* HfPdNiAl in P-6m2: PET-OMat-S (machine-learned potential) (remark: without LO-TO splitting) highest Γ-point phonon frequency 329 cm-1
* ordered In<sub>0.5</sub>Ga<sub>0.5</sub>Cl<sub>3</sub> in C2: vdW-DF2 (remark: without LO-TO splitting) highest Γ-point phonon frequency 267 cm-1
* C<sub>6</sub>H<sub>22</sub>Br<sub>4</sub>N<sub>2</sub>Sn in P-1, P = 3 GPa: rVV10 (remark: without LO-TO splitting) highest Γ-point phonon frequency 3130 cm-1
* Hg<sub>2</sub>CdSTe<sub>2</sub> in I-4m2: vdW-DF2 (remark: without LO-TO splitting) highest Γ-point phonon frequency 218 cm-1
* ordered Sc<sub>0.625</sub>Ga<sub>0.375</sub>N in P2/m: PET-OMat-S (machine-learned potential) (remark: without LO-TO splitting) highest Γ-point phonon frequency 658 cm-1
* CaAuZn<sub>2</sub>Ge in I4mm: DFT-PBEsol (remark: without LO-TO splitting) highest Γ-point phonon frequency 218 cm-1
* WGaCl<sub>6</sub> in F-43m: DFT-PBEsol (remark: without LO-TO splitting) highest Γ-point phonon frequency 389 cm-1
* Ba<sub>4</sub>Pd<sub>4</sub>Li<sub>3</sub>CdZn<sub>4</sub> in R3m: PET-OMat-S (machine-learned potential) (remark: without LO-TO splitting) highest Γ-point phonon frequency 315 cm-1
* Nb<sub>3</sub>Pt<sub>2</sub> in I4/mmm: DFT-PBEsol (remark: without LO-TO splitting) highest Γ-point phonon frequency 219 cm-1
* ScSbSe3, sheet: DFT (LDA) (remark: without LO-TO splitting) highest Γ-point phonon frequency 283 cm-1
* Al<sub>3</sub>PAs<sub>2</sub> in I-4m2, in the unit cell of Ga<sub>3</sub>PAs<sub>2</sub>: DFT-r2SCAN (remark: without LO-TO splitting) highest Γ-point phonon frequency 439 cm-1
* Rb<sub>2</sub>MnI<sub>4</sub> in I4/mmm: DFT-PBEsol (remark: not the ground state; without LO-TO splitting) highest Γ-point phonon frequency 128 cm-1